| compound | symmetry | case | method | remark | result |
|---|---|---|---|---|---|
| HfZrO4 | P-1, #2 | Ce substitutional on Zr, ordered phase of the alloy | r2SCAN with HSE06 band edges | such peaks were too low in GaN; not checked against measurements | emission peak if radiative (hole capture at charge -1) 2.98 eV |
| cubic InAl3P4 | P-43m, #215 | Ni substitutional on In, ordered phase of the alloy | r2SCAN with HSE06 band edges | such peaks were too low in GaN; this method missed its lab check on levels | emission peak if radiative (electron capture at charge 0) 1.18 eV |